Task: estimate the r²SCAN+rVV10 result for an O atom (in C2H6InO3; bonded to 2 O) of the adsorbed product of the step O-InMe2* + O3 → O-InMe(CH2-OOOH)* (earlier: InMe3 binds at O-H and loses Me as CH4) on low-cristobalite SiO2 (101) facet terminated by single silanols at 4.9/nm² (coverage = 0.61/nm2) (remark: the product may have lower forms).
Answer: shortest bond length O-O 1.44 Å, longest bond length O-O 1.45 Å and height above the adsorbate-free surface's top heavy atom 2.2 Å